Computed values

Measurements on unstrained SiO2 (phase not stated) find a band gap of 9.0 eV (indirect). According to HSE06@PBE, orthorhombic SiO₂ (Ima2) (under biaxial strain of -0.8% in the (001) plane) has a theoretical band gap of 7.45 eV.